Calculated properties

crystal  symmetry  functional  bulk modulus [GPa]
Y3GaOS  #11  r²SCAN  67
Hf(SO4)2·4H2O  #70  r²SCAN+rVV10  76
Cs3Ca2I2Br5  #139  r²SCAN+rVV10  19
MgGa2Sn  #123  r²SCAN  54